HfBr4 + H → HfBr3 + HBr reaction with all species adsorbed on Hf/N-terminated HfN(100)
functional: rev-vdW-DF2
remark: freeing the products takes more than this barrier; a reactant or product has no intact minimum
Hf-Br bond length in the transition state (breaking bond): 3.67 angstrom
transition-state Br–H distance for the bond being formed: 1.59 angstrom
magnitude of the imaginary vibrational wavenumber at the saddle point, slab kept rigid: 166 cm^-1
q_ads(TS), net Bader charge: -0.88 e
zero-point energy contribution to the forward activation barrier: -0.06 eV